DFT results

* AlGaPSb [R3m], neutral Sb_Al, 28 atoms per supercell, pure elements as reference: PBE (remark: doubtful: it includes the strain energy of another functional's geometry) E_f 2.31 eV
* NbPt2 [Immm], (001) face, t_film = 12.7 Å: PBEsol avg. NN distance rNN 2.771 Å, geometric slab thickness excluding atomic radii 11.12 Å, min. internuclear distance 2.764 Å
* Al2GaInN4 [P-42m], neutral V_In, 64 atoms per supercell, pure elements as reference: r²SCAN+rVV10 (remark: doubtful: it includes the strain energy of another functional's geometry) E_f 5.96 eV
* MgAgAs-type GePtTi, Ir_Pt, 1-in-8 replacement: revPBE calculated maximum gap around the Fermi energy 0.826 eV, calculated highest occupied to lowest unoccupied eigenvalue gap 0.000 eV